DFT results

Crystal	Space group	System	Functional	Remark	Result
PtSrAs(100) surface	I4₁md, #109	film thickness 12.8 Å	HSE06	doubtful	D(E) averaged from about 0.2 eV below to about 0.2 eV above E_F 0.326 states/eV per atom
Nb₃C₂(0001) surface	R3̄c, #167	film thickness 12.5 Å	r2SCAN	-	D(E) averaged from about 0.2 eV below to about 0.2 eV above E_F 0.485 states/eV per atom
Zr₂ScP(010) surface	Cmcm, #63	film thickness 10.4 Å	HSE06	-	D(E) averaged from about 0.2 eV below to about 0.2 eV above E_F 0.739 states/eV per atom
AgPtZrMg(110) surface	F4̄3m, #216	film thickness 9.3 Å	LDA	-	D(E) averaged from about 0.2 eV below to about 0.2 eV above E_F 0.648 states/eV per atom
MnTi₄Zr(110) surface	C2/m, #12	film thickness 7.8 Å	HSE06	doubtful: the cells may differ in a second way, such as a distortion that only some of them made, so their differences needn't come from the stated change	D(E) averaged from about 0.2 eV below to about 0.2 eV above E_F 0.839 states/eV per atom
molybdenum monoboride(100) surface	I4₁/amd, #141	film thickness 7.8 Å	r2SCAN	-	D(E) averaged from about 0.2 eV below to about 0.2 eV above E_F 0.643 states/eV per atom
Ti3Ir2In3	P-62m	(10-10) surface, 19.0 Å film	BEEF-vdW	-	D(E) averaged from about 0.2 eV below to about 0.2 eV above E_F 0.584 states/eV per atom
MoHfSi₄(110) surface	P4/mmm, #123	film thickness 9.1 Å	r2SCAN	-	D(E) averaged from about 0.2 eV below to about 0.2 eV above E_F 0.479 states/eV per atom
BiCuYb(101̄0) surface	P6₃mc, #186	film thickness 15.9 Å	HSE06	-	D(E) averaged from about 0.2 eV below to about 0.2 eV above E_F 0.107 states/eV per atom
Sc2AgGa2	C2/m	(010) surface, 4.2 Å film	r²SCAN+SOC	-	D(E) averaged from about 0.2 eV below to about 0.2 eV above E_F 1.011 states/eV per atom
Sn₂CuAuPd	P3m1, #156	-	HSE06	-	D(E) averaged from about 0.2 eV below to about 0.2 eV above E_F 0.260 states/eV per atom
PtPd2Au	C2/m	(11-20) surface, 4.2 Å film	r2SCAN	-	D(E) averaged from about 0.2 eV below to about 0.2 eV above E_F 1.933 states/eV per atom
PdAuSn6Sb2	C2	(100) surface, 11.6 Å film	HSE06	-	D(E) averaged from about 0.2 eV below to about 0.2 eV above E_F 0.340 states/eV per atom
Cu₅Sb	-	slab model of the (010) surface, ≈8 Å thick, Sb → Bi substitution at the outermost Sb sites	PBEsol	doubtful	D(E) averaged from about 0.2 eV below to about 0.2 eV above E_F 0.245 states/eV per atom
Fe₂LuSi₂(100) surface	I4/mmm, #139	film thickness 3.9 Å	HSE12s	-	D(E) averaged from about 0.2 eV below to about 0.2 eV above E_F 0.270 states/eV per atom; spin polarization near the Fermi level 45.37 %; highest spin magnetic moment among all atomic sites 2.816 μB
CuYSi	P6₃/mmc, #194	-	LDA	-	D(E) averaged from about 0.2 eV below to about 0.2 eV above E_F 0.488 states/eV per atom
Pt₂YBaP₂(112̄0) surface	P3̄m1, #164	film thickness 10.3 Å	v2-sregTM	-	D(E) averaged from about 0.2 eV below to about 0.2 eV above E_F 0.489 states/eV per atom
CuPd₈	-	slab model of the (110) surface, ~12 Å thick ({100} of the parent cubic lattice), outermost Pd replaced by Au	r2SCAN	-	D(E) averaged from about 0.2 eV below to about 0.2 eV above E_F 1.014 states/eV per atom
TiPdIn	-	(10-10) film, about 8 Å thick	LDA	doubtful: the average over energy may be far from the value at the Fermi level itself, and can even change the other way	D(E) averaged from about 0.2 eV below to about 0.2 eV above E_F 1.229 states/eV per atom
Zn₂Ag₂Au₃	C2/m, #12	-	r²SCAN+D3(BJ)-ATM+SOC	-	D(E) averaged from about 0.2 eV below to about 0.2 eV above E_F 0.259 states/eV per atom
Al₂Ag₂La(100) surface	P4/nmm, #129	film thickness 11.0 Å	HSEsol	-	D(E) averaged from about 0.2 eV below to about 0.2 eV above E_F 0.561 states/eV per atom
CuClI	C2/m, #12	-	r²SCAN+rVV10	-	D(E) averaged from about 0.2 eV below to about 0.2 eV above E_F 0.479 states/eV per atom
HfNbPd	P4/nmm	-	PBEsol	-	D(E) averaged from about 0.2 eV below to about 0.2 eV above E_F 0.716 states/eV per atom; isotropic shear modulus μ (Hill approximation) 56.41 GPa; modulus of elasticity (Hill average) 151.6 GPa; elastic stiffness constant C11 222.5 GPa; elastic stiffness constant C12 124.2 GPa; elastic stiffness constant C13 125.0 GPa
Cr3CoTe8	C2/m	sheet, 2 layers	HSE12s	-	D(E) averaged from about 0.2 eV below to about 0.2 eV above E_F 0.341 states/eV per atom; spin polarization near the Fermi level 19.06 %; highest spin magnetic moment among all atomic sites 3.361 μB
SnNiRhLaAs(100) surface	P4/nmm, #129	film thickness 8.6 Å	PBEsol	-	D(E) averaged from about 0.2 eV below to about 0.2 eV above E_F 0.756 states/eV per atom
FeMnYGe₂(100) surface	I4̄m2, #119	film thickness 3.9 Å	HSE06	-	D(E) averaged from about 0.2 eV below to about 0.2 eV above E_F 0.382 states/eV per atom; spin polarization near the Fermi level 26.54 %; highest spin magnetic moment among all atomic sites 4.003 μB
FeSi2	P4/mmm	-	r2SCAN	-	D(E) averaged from about 0.2 eV below to about 0.2 eV above E_F 0.384 states/eV per atom; avg. Fermi velocity v_F 2.549 10⁵ m/s
ZnScY₂(110) surface	P4mm, #99	film thickness 4.8 Å	HSE06	-	D(E) averaged from about 0.2 eV below to about 0.2 eV above E_F 0.707 states/eV per atom
AlGa₃Zr₃	-	slab model of the (100) surface, roughly 10 angstroms thick, using the ordered phase's crystallographic axes, outermost aluminum atoms replaced by indium	LDA	-	D(E) averaged from about 0.2 eV below to about 0.2 eV above E_F 0.475 states/eV per atom
ZnMg₅(112̄0) surface	P6̄m2, #187	film thickness 9.4 Å	MS0	doubtful	D(E) averaged from about 0.2 eV below to about 0.2 eV above E_F 0.403 states/eV per atom
Sn₂Ag₂Ba₃	-	slab model of the (001) surface, roughly 8 angstroms thick, using the ordered phase's crystallographic axes, outermost tin atoms replaced by lead	PBEsol	-	D(E) averaged from about 0.2 eV below to about 0.2 eV above E_F 1.033 states/eV per atom
CoZrSi	P4/nmm, #129	-	r²SCAN+rVV10	-	D(E) averaged from about 0.2 eV below to about 0.2 eV above E_F 0.727 states/eV per atom